Rb6Cr2Se7 (space group C2), (201) surface; r2SCAN+rVV10 (remark: may be polar); surface formation energy: 0.29 J m⁻²
Rb3Mg3H2Br7 (space group Cmcm); r2SCAN+rVV10; bulk elastic modulus: 18 GPa
CsAl2SbTe2 (space group P-4m2); DD-RSH-CAM; calculated E_g (DD-RSH-CAM): 2.08 eV
Hf4In2C3Sb2 (space group P-3m1); r2SCAN+rVV10; volume per atom: 18.6 Å3/atom
KNaSr3Ir8Si8 (space group Cmmm); r2SCAN+rVV10; magnetization M: 0.00 μB/atom
MgNi3B2 (space group P6222); r2SCAN; mass per unit volume: 6.26 g/cm³; formation energy ΔE_cp relative to the most competing phases: -118 meV per atom; atomisation energy per atom: 5.07 eV/atom; DOS at the Fermi level: 0.21 per eV per atom
Cd3Te2Br2 (space group P-4m2); r2SCAN+rVV10; ΔH_f: -0.69 eV/atom
magnesium pyrosulfate (MgS2O7) (space group P-1); r2SCAN; bulk elastic modulus: 38 GPa
CaGe (space group Cmcm); r2SCAN; bulk elastic modulus: 52 GPa
Sc24PoTe12S23 (space group Pmm2); HSEsol; calculated E_gap: 1.41 eV
B15PN16 (space group R3m); HSE06+D3; mass per unit volume: 2.27 g/cm³; formation energy ΔE_cp relative to the most competing phases: 73 meV per atom
LuCo4B4 (space group P42/n); r2SCAN; volume per atom: 9.8 Å3/atom
CaCo2Ge2 (space group I4/mmm); r2SCAN; bulk elastic modulus: 85 GPa
Hf2RuPdAs2 (space group I-42d); r2SCAN; bulk elastic modulus: 156 GPa
GdAgMg14Se16 (space group Fmm2); r2SCAN; volume per atom: 21.1 Å3/atom
Sr4Al6O12S (space group I-43m); r2SCAN+rVV10; magnetization M: 0.00 μB/atom